1. Cu native-oxide surrogate, Cu2O(100) with 5.6 bridging OH per square nanometer, HfCl4 adsorbed on a full inhibitor layer of butylphosphonic acid (bound by BuPO3H2 + OH* → PC4H10O3* + H2O; 5.6 per nm²), less one molecule per cell,, A = 1.43 nm² per cell: transition-state theory on optB88-vdW//r2SCAN+rVV10 (remark: not checked against measurements; the adsorbed precursor has a lower state, perhaps behind a barrier; the reference layer relaxed to a lower form; with estimated vibrations) Arrhenius activation energy for molecular desorption (250 °C) 0.58 eV, log10 of the first-order rate constant for molecular desorption in s⁻¹ at 150 °C 9.6, log10 of the first-order rate constant for molecular desorption in s⁻¹ at 250 °C 10.9, log10 of the first-order rate constant for molecular desorption in s⁻¹ at 350 °C 11.8
2. antiparallel heterobilayer of SnSe2 on HfSe2 undergoing interlayer sliding from AbC AcB to AbC BaC, site order bottom to top, uppercase = anion, coherently strained layers: rev-vdW-DF2 (remark: not checked against measurements; sensitive to the choice of valence shells) interlayer binding energy (in AbC AcB stacking) 18.36 meV/Å², sliding barrier (out of AbC AcB stacking) 20.03 meV per unit cell, sliding barrier per area (out of AbC AcB stacking) 1.616 meV/Å², sliding barrier (out of AbC BaC stacking) 8.76 meV per unit cell, peak interlayer shear stress (out of AbC AcB stacking) 344 MPa